{"compound": "sphalerite-structure Ga0.75Sc0.25N:Lu (4.17 at.% of cations)", "system": "zero pressure, one Ga34Sc12Lu2N48 SQS", "method": "DFT-LDA", "remark": "the same calculation in HSE06 missed its lab check", "computed electronic band gap (counting any defect levels) [eV]": 2.49}
{"compound": "antipolar orthorhombic Pbca ZrO2 with a magnesium cation fraction of 3.12% and a compensating oxygen-vacancy concentration of 1.56% of O sites", "system": "in-plane cell vectors of the polar phase's (111) plane scaled by +2% biaxial strain, own orientation of lowest energy, one special quasi-random Zr31MgO63 cell", "method": "DFT-LDA", "remark": "not checked against measurements", "computed electronic band gap (counting any defect levels) [eV]": 3.53}
{"compound": "HfO2:(Ta,N) in the polar Pca2₁ phase, 3.12% cation-site Ta and 1.56% anion-site N", "system": "zero pressure, one Hf31TaO63N SQS", "method": "r²SCAN", "remark": "not checked against measurements", "computed electronic band gap (counting any defect levels) [eV]": 4.10}
{"compound": "wurtzite-type AlN with indium substituted on 16.7% and yttrium on 16.7% of the cation sites", "system": "zero pressure, one Al32In8Y8N48 SQS", "method": "HSE", "remark": "this method missed its lab check", "computed electronic band gap (counting any defect levels) [eV]": 3.48}
{"compound": "tetragonal P42/nmc HfO2 co-doped with La on 3.12% of cation sites and F on 1.56% of anion sites", "system": "zero pressure, one Hf31LaO63F SQS", "method": "HSE06 on r2SCAN+rVV10 geometries", "remark": "not checked against measurements", "computed electronic band gap (counting any defect levels) [eV]": 6.18}
{"compound": "rs-AlN with 16.7 cation% B", "system": "zero pressure, one Al40B8N48 SQS", "method": "r2SCAN+rVV10", "remark": "the same calculation in HSE06 missed its lab check", "computed electronic band gap (counting any defect levels) [eV]": 3.81}
{"compound": "Be/O co-substituted B1-AlN (Be on 8.33% of cation sites, O on 8.33% of anion sites)", "system": "zero pressure, one Al44Be4N44O4 SQS", "method": "r2SCAN+rVV10", "remark": "the same calculation in HSE06 missed its lab check", "computed electronic band gap (counting any defect levels) [eV]": 5.55}
{"compound": "polar orthorhombic HfO2 (space group Pca2₁)", "system": "film orientation (111), biaxial strain +2%, switching mode uniform, path via tetragonal", "method": "HSE06 on r2SCAN+rVV10 geometries", "remark": "the tetragonal structure is no minimum here, so the path may pass by others", "computed electronic band gap (at the transition state) [eV]": 6.38}
{"compound": "m-ZrO2 (P21/c) with Ce on 12.5% of cation sites, layered dopant ordering in contiguous cation planes normal to the polar-phase c axis", "system": "Zr28Ce4O64 periodic cell, no epitaxial constraint, relaxed lattice", "method": "HSE", "remark": "not checked against measurements", "computed electronic band gap (counting any defect levels) [eV]": 4.08}
{"compound": "Mg/Ti co-doped rocksalt Al0.67Sc0.33N with 8.33% Mg and 8.33% Ti on the cation sites", "system": "zero pressure, one Al24Sc16Ti4Mg4N48 SQS", "method": "r2SCAN+rVV10", "remark": "the same calculation in HSE06 missed its lab check", "computed electronic band gap (counting any defect levels) [eV]": 0.91}
{"compound": "AlN in the wurtzite structure", "system": "(0001) film, in-plane biaxial strain 0%, best (lowest) unconstrained path found for reversing P in 48 f.u.", "method": "HSE06 on r2SCAN+rVV10 geometries", "computed electronic band gap (at the transition state) [eV]": 5.17}
{"compound": "180° domain boundary on (11-20) in wurtzite ZnO", "system": "armchair-type inversion domain boundary, (0001) biaxial strain +4%", "method": "r2SCAN+rVV10", "remark": "not checked against measurements; small changes of the gap are unreliable", "computed electronic band gap (of a single domain, on the supercell's k-mesh) [eV]": 1.24, "computed electronic band gap (with the walls, on the supercell's k-mesh) [eV]": 1.24, "ΔE_VBM relative to a single domain [eV]": 0.01, "CBM relative to the single-domain CBM [eV]": 0.01}
{"compound": "bulk tetragonal (P42/nmc) Hf0.5Zr0.5O2", "system": "ordered alloy, clamped to the polar phase's lattice in its (100) plane, pseudocubic indices, fourfold axis in the plane along the polar phase's long axis", "method": "TASK on r2SCAN+rVV10 geometries", "remark": "not checked against measurements", "computed electronic band gap [eV]": 5.58}
{"compound": "polar orthorhombic (Pca21) ZrO2 with Se on 1.56% of the anion sites", "system": "Zr32O63Se periodic cell, no epitaxial constraint, relaxed lattice", "method": "DFT-LDA", "remark": "not checked against measurements", "computed electronic band gap (counting any defect levels) [eV]": 2.72}
{"compound": "Ruddlesden-Popper Sr2TiO4 with 2 Al for Ti and 1 O vacancy in 4 formula units", "system": "lowest arrangement found, stress-free, space group Cmmm", "method": "DD-PBE0 on r2SCAN+rVV10 geometries", "remark": "not checked against measurements", "computed electronic band gap [eV]": 3.46}
{"compound": "Hf0.5Zr0.5O2 + 12.5 at.% Lu + 12.5 at.% Nb (cation basis), orthorhombic Pbca, antipolar", "system": "zero pressure, one Hf12Zr12Lu4Nb4O64 SQS", "method": "HSE06 on r2SCAN+rVV10 geometries", "remark": "not checked against measurements", "computed electronic band gap (counting any defect levels) [eV]": 4.47}
{"compound": "antipolar orthorhombic Pbca HfO2 with a bismuth cation fraction of 12.5% and a compensating oxygen-vacancy concentration of 3.12% of O sites", "system": "zero pressure, one Hf28Bi4O62 SQS", "method": "r2SCAN+rVV10", "remark": "not checked against measurements", "computed electronic band gap (counting any defect levels) [eV]": 2.97}
{"compound": "aluminum- and gallium-doped Pca2_1 ZrO2 with the two dopants on 6.25% and 6.25% of the cation sites respectively and 3.12% of the O sites vacant for charge compensation", "system": "zero external stress, single Zr28Al2Ga2O62 SQS cell, lowest-lying free (unconstrained) switching path found, 32-f.u. cell", "method": "HSE06 on r2SCAN+rVV10 geometries", "remark": "the polar phase is strongly distorted; the saddle is unconfirmed", "computed electronic band gap (at the transition state) [eV]": 5.16}
{"compound": "monoclinic (P21/c) ZrO2 with Al on 3.12% of the cation sites, Ga on 3.12% of the cation sites and compensating vacancies on 1.56% of the O sites", "system": "stress-free, one quasi-random Zr30AlGaO63 cell", "method": "GGA-PBEsol", "remark": "not checked against measurements", "computed electronic band gap (counting any defect levels) [eV]": 3.54}
{"compound": "(100)-oriented TiO2/HfO2 superlattice in the rutile structure", "system": "2 and 1 cation planes in turn, stress-free, space group Pnn2", "method": "HSE06 on r2SCAN+rVV10 geometries", "remark": "not checked against measurements; the rutile cell can't hold a distortion that may lower it", "computed electronic band gap [eV]": 3.78}
{"compound": "antipolar HfO2 (orthorhombic, Pbca, No. 61) with cation-site occupancies of 6.25% Y and 3.12% Ti and a compensating O-site vacancy fraction of 1.56%", "system": "zero pressure, one Hf29Y2TiO63 SQS", "method": "GGA-PBEsol", "remark": "not checked against measurements", "computed electronic band gap (counting any defect levels) [eV]": 3.23}
{"compound": "Pca2₁ HfO2 with Al on 6.25% and Nb on 6.25% of the cation sites", "system": "zero pressure, one Hf28Al2Nb2O64 SQS", "method": "r2SCAN+rVV10", "remark": "not checked against measurements", "computed electronic band gap (counting any defect levels) [eV]": 3.58}
{"compound": "Be-substituted anatase TiO2 with 1 Be on the Ti sublattice and 1 vacancy on the O sublattice per 12 f.u.", "system": "lowest-energy arrangement identified, zero stress, space group Cm (No. 8)", "method": "HSE06 on r2SCAN+rVV10 geometries", "remark": "not checked against measurements", "computed electronic band gap [eV]": 4.17}
{"compound": "antiparallel bilayer of boron phosphide on MoS2 in AbA Cb stacking", "system": "stacking sequence read from the bottom up, capital letters denote anions, lattice-matched by strain", "method": "r2SCAN+rVV10", "remark": "not checked against measurements", "computed electronic band gap [eV]": 1.06}